{"compound": "La3Ni2Cu3", "space_group": "Cmcm", "method": "r2SCAN", "shear modulus of elasticity [GPa]": 15, "Young's modulus (Y) [GPa]": 43}
{"compound": "Ti2WO6", "space_group": "P-31m", "method": "r2SCAN", "shear modulus of elasticity [GPa]": 125, "Young's modulus (Y) [GPa]": 323}
{"compound": "LiNi3Ga4", "space_group": "R-3m", "method": "r2SCAN", "shear modulus of elasticity [GPa]": 47, "Young's modulus (Y) [GPa]": 128}
{"compound": "CoNb8Mo3O32", "space_group": "P1", "method": "r2SCAN", "shear modulus of elasticity [GPa]": 51, "Young's modulus (Y) [GPa]": 135}
{"compound": "CaMoO4", "space_group": "I41/amd", "method": "r2SCAN", "shear modulus of elasticity [GPa]": 29, "Young's modulus (Y) [GPa]": 79, "experimental value": "CaMoO4 (I41/a): shear modulus 40 GPa, Young's modulus 103 GPa"}
{"compound": "KLaSiO4", "space_group": "Pnma", "method": "r2SCAN", "shear modulus of elasticity [GPa]": 35, "Young's modulus (Y) [GPa]": 94}
{"compound": "Y2RuO6", "space_group": "P21/c", "method": "r2SCAN+rVV10", "shear modulus of elasticity [GPa]": 49, "Young's modulus (Y) [GPa]": 126}
{"compound": "L12 ScIr3", "space_group": "Pm-3m", "method": "r2SCAN", "shear modulus of elasticity [GPa]": 121, "Young's modulus (Y) [GPa]": 316}
{"compound": "stannite Ag2ZnGeS4", "method": "r2SCAN", "shear modulus of elasticity [GPa]": 21, "Young's modulus (Y) [GPa]": 56}
{"compound": "Y3CrC3", "space_group": "Cmcm", "method": "r2SCAN+rVV10", "shear modulus of elasticity [GPa]": 71, "Young's modulus (Y) [GPa]": 179}
{"compound": "Ca5Au4", "space_group": "P21/c", "method": "r2SCAN", "shear modulus of elasticity [GPa]": 17, "Young's modulus (Y) [GPa]": 45}
{"compound": "SmIrIn2", "space_group": "Cmcm", "method": "r2SCAN", "shear modulus of elasticity [GPa]": 34, "Young's modulus (Y) [GPa]": 91}